Simulation summary

1. Al5Y4Si2 (space group #10): r²SCAN formation energy -0.56 eV/atom
2. C14H10CoN8O2 (space group #12): r²SCAN+rVV10 field gradient Vzz (Co) -12.0 ×10²¹ V/m², field gradient's asymmetry (Co) 0.59, quadrupole coupling size (Co) 121 MHz, highest NQR line (Co) 25.1 MHz, field gradient Vzz (O) 26.0 ×10²¹ V/m², field gradient's asymmetry (O) 0.24
3. SrCaPdO3 (space group Imm2): r²SCAN mean electron effective mass 0.51 m_e
4. In2ZnAg4 (space group #12): r²SCAN plasma frequency 6.67 eV, rms Fermi velocity 11.0 ×10⁵ m/s, resistivity times mean free path 13.0 ×10⁻¹⁶ Ω m², lowest plasma frequency 5.55 eV, highest plasma frequency 7.35 eV, resistivity times mean free path along best axis 11.1 ×10⁻¹⁶ Ω m²